First-principles data

Task: estimate the r2SCAN+rVV10 result for GaHfSe3 (gallium hafnium selenide) (R3m).
Answer: energy of a vacancy of Se in a face 3.73 eV

Q: What does r2SCAN+rVV10 give for Ga2AlSe3 (gallium aluminum selenide) (P-31m) (element: Se)?
A: The energy of a vacancy of Se in a face is 3.43 eV.

Task: estimate the r2SCAN+D4 result for Lu4Hf3Se12 (lutetium hafnium selenide) (C2/m) (element: Se).
Answer: energy of a vacancy of Se in a face 4.07 eV

Q: What does r2SCAN+D4 give for Lu8Hf3Se18 (lutetium hafnium selenide) (Cm)?
A: The energy of a vacancy of Se in a face is 3.40 eV.

Q: What does r2SCAN+rVV10 give for Y2Th4SnSe12 (yttrium thorium tin selenide) (P-1)?
A: The energy of a vacancy of Se in a face is 2.48 eV.

Q: What does r2SCAN+rVV10 give for cristobalite-like germanium diselenide (I-42d)?
A: The energy of a vacancy of Se in a face is 0.96 eV.